DFT results

Task: estimate the BEEF-vdW result for RuCo3Ag (R3m).
Answer: formation enthalpy 0.3 eV per atom

Task: estimate the SCAN+rVV10 result for PbMgPF (No. 129).
Answer: formation enthalpy -1.2 eV per atom

Q: What does r2SCAN+rVV10 give for Ta2Pd2GeSi (No. 26)?
A: The formation enthalpy is -0.5 eV per atom.

Task: estimate the PET-OMat-S (machine-learned potential) result for Sc2Ni2Ge3 (scandium nickel germanide) (No. 63).
Answer: formation enthalpy -0.7 eV per atom

Q: What does PET-MAD-S 1.6 (machine-learned potential) give for Li2HgSiSSe3 (No. 8)?
A: The formation enthalpy is -0.9 eV per atom.

Task: estimate the HSE result for PbCrF4 (C2/m) (remark: doubtful: it includes the strain energy of another functional's geometry).
Answer: formation enthalpy -2.6 eV per atom

Q: What does LDA give for Ga4AlAsSb4 (No. 44) (remark: doubtful: it includes the strain energy of another functional's geometry)?
A: The formation enthalpy is -0.2 eV per atom.

Task: estimate the SCAN result for CaAgTeF (P4/nmm) (remark: doubtful: it includes the strain energy of another functional's geometry).
Answer: formation enthalpy -2.0 eV per atom

Task: estimate the PET-OMat-S (machine-learned potential) result for Ta9Ir intermetallic (No. 12).
Answer: formation enthalpy -0.2 eV per atom

Q: What does GGA-PBEsol give for SmNiSi (samarium nickel silicide) (No. 109)?
A: The formation enthalpy is -0.6 eV per atom.

Q: What does MACE-MPA-0 (machine-learned potential) give for CaOsFeP2 (calcium osmium iron phosphide) (No. 119)?
A: The formation enthalpy is -0.7 eV per atom.

Task: estimate the TM result for NbSn2Se6 (niobium tin selenide) (No. 12) (remark: doubtful: it includes the strain energy of another functional's geometry).
Answer: formation enthalpy -0.5 eV per atom

Task: estimate the GGA-PBEsol result for NiAg intermetallic (No. 51).
Answer: formation enthalpy 0.3 eV per atom

Q: What does optB88-vdW give for Cd2Zn5S7 (cadmium zinc sulfide) (No. 160) (remark: doubtful: it includes the strain energy of another functional's geometry)?
A: The formation enthalpy is -0.9 eV per atom.

Q: What does PET-OMat-S (machine-learned potential) give for Cs2GeBr3Cl2I (No. 8)?
A: The formation enthalpy is -1.3 eV per atom.

Q: What does LDA give for C10H6Cl2AuI4N2 (P-1) (remark: doubtful: it includes the strain energy of another functional's geometry)?
A: The formation enthalpy is 0.0 eV per atom.

Q: What does WC give for Mn5Pd intermetallic (No. 38) (remark: doubtful: it includes the strain energy of another functional's geometry)?
A: The formation enthalpy is 0.1 eV per atom.

Task: estimate the SCAN result for LiAl2B6 (P6/mmm).
Answer: formation enthalpy -0.2 eV per atom

Q: What does GGA-PBEsol give for TiIrGe (titanium iridium germanide) (No. 62)?
A: The formation enthalpy is -0.8 eV per atom.

Task: estimate the GGA-PBEsol result for MgNi4Sb2 (magnesium nickel antimonide) (No. 166).
Answer: formation enthalpy -0.1 eV per atom

Task: estimate the r²SCAN result for Cu2MnHfS4 (copper manganese hafnium sulfide) (No. 42).
Answer: formation enthalpy -1.0 eV per atom

Task: estimate the RPA@r2SCAN result for BaCaSn2O6 (barium calcium tin oxide) (No. 155).
Answer: formation enthalpy -2.5 eV per atom

Q: What does LAK give for TiSSe4O12 (No. 2) (remark: doubtful: it includes the strain energy of another functional's geometry)?
A: The formation enthalpy is -1.1 eV per atom.

Task: estimate the SOGGA result for In5BP5Sb (No. 25).
Answer: formation enthalpy 0.1 eV per atom